Calculated properties

Task: estimate the ωB97X-D3(BJ) result for the gas-phase formation of SiH3SiCl3 and SiH4 from SiHCl3 and Si2H6 by silylation.
Answer: reaction entropy at 298 K and 1 bar -10.4 J/(mol K) and zero-point contribution to the reaction enthalpy -3.2 kJ/mol

Task: estimate the ωB97X-D3(BJ) result for the gas-phase abstraction In(CH3)3 + OH → In(CH2)(CH3)2 + H2O.
Answer: reaction entropy at 298 K and 1 bar 10.8 J/(mol K) and zero-point contribution to the reaction enthalpy 0.1 kJ/mol

Task: estimate the ωB97X-D3(BJ) result for the gas-phase protolysis Ru(C2H5)Cp(CO)2 + HN(CH3)2 → Ru(N(CH3)2)Cp(CO)2 + C2H6.
Answer: reaction entropy at 298 K and 1 bar -23.9 J/(mol K) and zero-point contribution to the reaction enthalpy -4.3 kJ/mol

Q: What does ωB97X-D3(BJ) give for the vapor-phase reaction of (acetylacetonato)(1,5-cyclooctadiene)iridium with SiH4 yielding IrH(SiH3)(acac)(cod) (acac: acetylacetonate, cod: 1,5-cyclooctadiene)?
A: The reaction entropy at 298 K and 1 bar is -139.5 J/(mol K) and the zero-point contribution to the reaction enthalpy is 10.2 kJ/mol.

Task: estimate the ωB97X-D3(BJ) result for the gas-phase oxidative addition PtCl2(CO) + H2 → PtH2Cl2(CO) (remark: a species has a lower, rearranged form).
Answer: reaction entropy at 298 K and 1 bar -104.2 J/(mol K) and zero-point contribution to the reaction enthalpy 15.8 kJ/mol

Task: estimate the ωB97X-D3(BJ) result for the gas-phase silylation Ir(acac)(CO)2 + Si2H6 → Ir(SiH3)(CO)2 + SiH3OC(CH3)(CHC(CH3)(O)) (acac: acetylacetonate).
Answer: reaction entropy at 298 K and 1 bar 42.5 J/(mol K) and zero-point contribution to the reaction enthalpy 1.5 kJ/mol

Task: estimate the ωB97X-D3(BJ) result for the gas-phase abstraction Ru(C2H5)Cp(CO)2 + NH2 → Ru(C2H4)Cp(CO)2 + NH3.
Answer: reaction entropy at 298 K and 1 bar 10.5 J/(mol K) and zero-point contribution to the reaction enthalpy 1.0 kJ/mol

Task: estimate the ωB97X-D3(BJ) result for the gas-phase reaction HfCl4 + Si(OSiH3)3 → HfCl3 + SiCl(OSiH3)3 (second reactant: a molecular model of an E′ centre, which is a threefold Si with an unpaired electron; surface modeled: silica).
Answer: reaction entropy at 298 K and 1 bar 2.9 J/(mol K) and zero-point contribution to the reaction enthalpy 3.5 kJ/mol

Q: What does ωB97X-D3(BJ) give for the gas-phase reaction IrCl(CO)3 + CH3OH → Ir(CH3O)(CO)3 + HCl?
A: The reaction entropy at 298 K and 1 bar is -13.3 J/(mol K) and the zero-point contribution to the reaction enthalpy is -10.8 kJ/mol.

Q: What does ωB97X-D3(BJ) give for gas-phase abstraction from WF6 by SiH3 to form WF5 and SiH3F?
A: The reaction entropy at 298 K and 1 bar is 43.7 J/(mol K) and the zero-point contribution to the reaction enthalpy is 5.7 kJ/mol.

Task: estimate the ωB97X-D3(BJ) result for the gas-phase silylation Si(CH3)3(N(CH3)2) + SiH4 → CH3N(CH3)Si(CH3)2SiH3 + CH4.
Answer: reaction entropy at 298 K and 1 bar 4.7 J/(mol K) and zero-point contribution to the reaction enthalpy 4.3 kJ/mol

Task: estimate the ωB97X-D3(BJ) result for the gas-phase reaction MoO2Br2 + Si(OH)(OSiH3)3 → MoO2(OH)Br + SiBr(OSiH3)3 (second reactant: a molecular model of a lone silanol; surface modeled: silica).
Answer: reaction entropy at 298 K and 1 bar 4.2 J/(mol K) and zero-point contribution to the reaction enthalpy -1.8 kJ/mol

Task: estimate the ωB97X-D3(BJ) result for the gas-phase reaction Al(CH3)3 + SiCl(OSiH3)3 → Al(CH3)2Cl + Si(CH3)(OSiH3)3 (second reactant: a molecular model of a chloride; surface modeled: silica).
Answer: reaction entropy at 298 K and 1 bar -22.4 J/(mol K) and zero-point contribution to the reaction enthalpy 6.0 kJ/mol

Q: What does ωB97X-D3(BJ) give for the homogeneous gas reaction in which RhF6 and BH3 swap ligands to yield RhHF5 and BH2F (remark: a species has a lower, rearranged form)?
A: The reaction entropy at 298 K and 1 bar is 55.7 J/(mol K) and the zero-point contribution to the reaction enthalpy is 1.7 kJ/mol.

Task: estimate the ωB97X-D3(BJ) result for gas-phase abstraction from BCl3 by SiH3 to form BCl2 and SiH3Cl.
Answer: reaction entropy at 298 K and 1 bar 14.5 J/(mol K) and zero-point contribution to the reaction enthalpy 4.9 kJ/mol

Task: estimate the ωB97X-D3(BJ) result for the gas-phase reaction HfCpCl3 + cyclo[CH2SiH2CH2SiH2] → Hf(CH2SiH2CH2SiH2(cyclo[CHCHCHCHCH]))Cl3 (second reactant: a molecular model of a carbosilane ring of two Si; surface modeled: a low-k organosilicate) (remark: the new group bends back onto the metal, which a surface may not allow).
Answer: reaction entropy at 298 K and 1 bar -173.5 J/(mol K) and zero-point contribution to the reaction enthalpy 2.3 kJ/mol